Simulation summary

gaseous Pt(OH)(dmap), name: (1-dimethylamino-2-propoxo)(hydroxo)platinum; ωB97M-V//ωB97X-D3(BJ); Pt 5d character of the vertically ionized orbital 52 %; O 2p character of the vertically ionized orbital 37 %; Pt 6s character of the vertically ionized orbital 6 %; RMS radius of the vertically ionized orbital 1.6 Å